Calculated properties

According to r2SCAN+U, a (102)-oriented Ca2FeO3Cl surface [P4/nmm, tetragonal] (top layer half a plane of Cl, then O, Fe, Ca, O, O, Cl, Ca, Ca, half a plane of Cl and O) has a height of occupied surface states above the valence-band maximum (VBM) of 0.22 eV, a lowest empty surface level below the bottom of the conduction band of 0.13 eV and an isotropic surface stress f (tensile positive) of 1.0 N/m.
According to DFT-HSE06, a (010)-oriented Ca4Hf4O11 surface [Pm, monoclinic] (top layer 2 O, then 2 Hf, 2 O and Ca2O2, from the bulk band edges) has an E_vac − E_VBM of 2.65 eV.
At the DFT-r2SCAN level, the (001) surface of BaIrSn3 [I4mm] (ending in Ir over 2 Sn) shows a work function of 4.94 eV.
According to r2SCAN with HSE06 band edges, substitutional N on the Se site in LaSeF [P6_3/mmc, hexagonal] (under the most favorable growth conditions for the defect) has a formation energy with the Fermi level at midgap of 2.80 eV.